{"formula": "BaTeS3", "sg": "Pnma", "case": "temperature: 300", "xc": "Boltzmann equation in PBEsol", "isotropic average of κ_ph at T = 300 K from the Peierls-Boltzmann equation at the PBEsol level [W/m·K]": 0.62, "smallest eigenvalue of κ_lat (PBEsol, phonon BTE, T = 300 K) [W/m·K]": 0.55, "ratio of highest to lowest directional lattice thermal conductivity at 300 K from the Boltzmann transport equation with PBEsol": 1.37, "average fractional linewidth Γ/ω at T = 300 K from the phonon BTE with PBEsol force constants [%]": 7.98, "relative contribution of phonon coherences to the lattice thermal conductivity at 300 K (BTE, PBEsol) [%]": 28.40}
{"formula": "Cu2CdSnSeS3", "sg": "Cm", "case": "temperature: 300", "xc": "Boltzmann equation in PBEsol", "remark": "without scattering by electrons", "isotropic average of κ_ph at T = 300 K from the Peierls-Boltzmann equation at the PBEsol level [W/m·K]": 6.06, "smallest eigenvalue of κ_lat (PBEsol, phonon BTE, T = 300 K) [W/m·K]": 5.01, "ratio of highest to lowest directional lattice thermal conductivity at 300 K from the Boltzmann transport equation with PBEsol": 1.33}
{"formula": "Ca6TiO8 (calcium titanium oxide)", "sg": "Fm-3m", "case": "temperature: 300", "xc": "Boltzmann equation in PBEsol", "isotropic average of κ_ph at T = 300 K from the Peierls-Boltzmann equation at the PBEsol level [W/m·K]": 7.13, "smallest eigenvalue of κ_lat (PBEsol, phonon BTE, T = 300 K) [W/m·K]": 7.13, "ratio of highest to lowest directional lattice thermal conductivity at 300 K from the Boltzmann transport equation with PBEsol": 1.00, "average fractional linewidth Γ/ω at T = 300 K from the phonon BTE with PBEsol force constants [%]": 2.27, "relative contribution of phonon coherences to the lattice thermal conductivity at 300 K (BTE, PBEsol) [%]": 7.46}
{"formula": "La2W2O9 (lanthanum tungsten oxide)", "sg": "P-1", "case": "temperature: 300", "xc": "Boltzmann equation in PBEsol", "isotropic average of κ_ph at T = 300 K from the Peierls-Boltzmann equation at the PBEsol level [W/m·K]": 1.87, "smallest eigenvalue of κ_lat (PBEsol, phonon BTE, T = 300 K) [W/m·K]": 1.39, "ratio of highest to lowest directional lattice thermal conductivity at 300 K from the Boltzmann transport equation with PBEsol": 1.68, "average fractional linewidth Γ/ω at T = 300 K from the phonon BTE with PBEsol force constants [%]": 3.12, "relative contribution of phonon coherences to the lattice thermal conductivity at 300 K (BTE, PBEsol) [%]": 24.05}